Computed values

- polar orthorhombic (Pca21) HfO2 with In on 18.8% of the cation sites and compensating vacancies on 4.69% of the O sites, stress-free, one quasi-random Hf26In6O61 cell, uniform polarization reversal through the tetragonal structure: r2SCAN+rVV10 (remark: not checked against measurements; the tetragonal structure is distorted; the reversed state isn't stable) barrier to reach the tetragonal phase 20.7 meV per formula unit
- Σ13(431)[-111] symmetric tilt GB in fcc Rh: RPBE (remark: not checked against measurements; the work of separation may be too high) work of separation, W_sep 2.93 J/m2
- hydrogenated amorphous silicon carbonitride (SiCN:H) with 39% H (modelled as Si36N22C28H54), reaction Si-H + HBr → Si-Br + H2 of one molecule with one Si-H bond, at one 1.5 Å bond picked for a low transition state, with the attacked Si bonded to 1 H, 1 N and 2 C, and the leaving H to 1 Si: PBE0-D3(BJ) on r2SCAN+rVV10 geometries (remark: the same calculation in r2SCAN+rVV10 missed its lab check on reaction energies; the glass is a bond-switching model) reaction energy (relative to the gas-phase molecule and pristine glass, by-product in the gas phase, negative if exothermic) -1.12 eV
- monoclinic gallium oxide, Vac(O)-Sn(Ga) pair, charge +1, on the O site with 3 Ga at 1.84 to 1.94 Å and the Ga site with 4 O at 1.84 to 1.87 Å, atom: Sn with 3 O at 2.05 to 2.08 Å, part of the defect: r2SCAN ΔSCF (remark: such values missed their lab check, which had only other elements) Sn 3d XPS chemical shift vs. Sn on the Ga site (q = +1) -0.67 eV, initial-state contribution to the Sn 3d core-level shift relative to substitutional Sn on the Ga site in charge state +1 -0.29 eV, final-state contribution to the Sn 3d core-level shift relative to Sn on the Ga site in charge state +1 -0.38 eV